single H atom trapped in an O vacancy in low-density amorphous InGaZnO4 (5.53 g cm⁻³), q = +1, d(H–Ga) = 1.72, 1.72 Å, d(H–In) = 2.43 Å, nearest H···O = 2.64 Å / DFT (r2SCAN) (remark: a learned potential made the glass; this method's wavenumbers just missed their lab check) / wavenumber of the stiffest harmonic H mode 1620 cm⁻¹ / QTAIM charge of H -0.49 e
O vacancy capturing one H in amorphous Ga-Zn-O (Ga:Zn = 1:2), H attached to Ga at a distance of 1.55 Å, q = +1, no O closer to H than the one at 2.65 Å / DFT (r2SCAN) (remark: a learned potential made the glass; this method's wavenumbers just missed their lab check) / wavenumber of the stiffest harmonic H mode 1896 cm⁻¹ / QTAIM charge of H -0.37 e
V_OH defect (one H inside an O vacancy) in a-In-Ga-Zn-O with In:Ga:Zn = 2:3:1, In–H–Zn bridge in charge state +1, In–H 1.77 Å, H–Zn 1.92 Å, min. H···O separation 2.61 Å / DFT (r2SCAN) (remark: a learned potential made the glass; this method's wavenumbers just missed their lab check) / wavenumber of the stiffest harmonic H mode 1608 cm⁻¹ / QTAIM charge of H -0.39 e